Simulation summary

CaYIr4 in F-43m, +1% biaxial strain in the (001) plane by GGA-PBEsol (remark: without LO-TO splitting) → highest phonon wavenumber at q = 0 (without LO–TO splitting) 228 cm-1
Cu3Al in I4/mmm by LDA → volume 11.5 Å³ per atom
BaCa in Pmmn by PET-OMAD-S (machine-learned potential) → volume 48.3 Å³ per atom
Ga2SeS in R3m, +2% biaxial strain in the (0001) plane by r2SCAN0 → calculated min. direct gap 2.617 eV
Rb2InH5 in I4mm by LDA (remark: doubtful: it includes the strain energy of another functional's geometry) → formation enthalpy -0.16 eV/atom
Rb2SeCl4IBr in I4mm, +2.4% biaxial strain in the (110) plane, other dimensions held by r²SCAN (remark: without LO-TO splitting) → highest phonon wavenumber at q = 0 (without LO–TO splitting) 261 cm-1
K4H3Br in Pmmm by GGA-PBEsol → volume 26.5 Å³ per atom
NbAg2Cu in P4/mmm, on the lattice of NbRu2Cu by LDA (remark: doubtful: a missing or small moment may come from starting with too little spin, or none) → density of states N(E) averaged over approximately E_F ± 0.2 eV 1.766 states/eV per atom, mean carrier speed at the Fermi energy 1.995 10⁵ m/s
V4Rh4ZnIn3 in I4mm by PET-MAD-S 1.6 (machine-learned potential) → volume 15.8 Å³ per atom
Tl2In3Cl2Br3 in Cm by rVV10 (remark: doubtful: it includes the strain energy of another functional's geometry) → formation enthalpy -1.00 eV/atom
Zr3InB4 in Pmmm by HSE06 → Debye temperature from elastic wave velocities 556.9 K
manganese ditelluride in P-3m1 by LDA (remark: doubtful) → formation enthalpy -0.11 eV/atom; vs experimental value: MnTe2 (Pa-3): formation enthalpy = -125.6 kJ/mol